First-principles data

Within ωB97M-V//r²SCAN+rVV10, the reaction Hf(OCH3)2* + F* + Si(CH3)3(OCH3)(g) → Hf(OCH3)3* + SiF(CH3)3(g) at the added Hf atom (originally bonded to 6 F) on HfF4(100) plus one HfF4 unit (1.52 nm² slab cell) (remark: not checked against measurements) is found to have a ΔE of ligand uptake of -0.29 eV. The reaction Sn(acnac)* + F* + Hacnac(g) → Sn(acnac)2* + HF(g) (acnac = 4-iminopent-2-en-2-olate) at a top Sn atom (originally bonded to 6 F) on SnF4(001) (1.65 nm² slab cell) was studied in rev-vdW-DF2//r²SCAN+rVV10 (remark: not checked against measurements), where its ΔE of ligand uptake equals -0.36 eV. The reaction ZrBr3* + F* + HBr(g) → ZrBr4* + HF(g) at a top Zr atom (originally bonded to 6 F) on a-ZrF4 (1.39 nm² slab cell) was studied in HSE06-D3(BJ)//r²SCAN+rVV10 (remark: not checked against measurements; a state may be metastable; one site of one small amorphous model), where its ΔE of ligand uptake equals 0.75 eV. The reaction Hf(acac)2* + F* + Hacac(g) → Hf(acac)3* + HF(g) at a top Hf atom (originally bonded to 6 F; already out on the surface, 6.3 Å from its lattice site) on fluorinated monoclinic HfO2(-111) surface at a F coverage of 18.3 nm⁻² (on a reconstructed surface, cell area 1.31 nm²) was studied in HSE06-D3(BJ)//r²SCAN+rVV10 (remark: not checked against measurements; crowded by its periodic images; the surface has many rebuilt forms, and lower ones may exist; the surface is metastable, as it has a lower form), where its ΔE of ligand uptake equals -0.15 eV. The reaction Hf* + F* + Si(CH3)3(OCH3)(g) → Hf(OCH3)* + SiF(CH3)3(g) at the added Hf atom (originally bonded to 6 F) on HfF4(100) with one added HfF4 unit (1.52 nm² cell) was studied in rev-vdW-DF2//r²SCAN+rVV10 (remark: not checked against measurements), where its ΔE of ligand uptake equals -0.33 eV. The reaction Hf(C2H5)* + F* + Zn(C2H5)2(g) → Hf(C2H5)2* + ZnF(C2H5)(g) at a top Hf atom (originally bonded to 6 F) on a-HfOF2 (1.39 nm² slab cell) was studied in rev-vdW-DF2//r²SCAN+rVV10 (remark: not checked against measurements; a state may be metastable; one site of one small amorphous model), where its ΔE of ligand uptake equals 1.04 eV.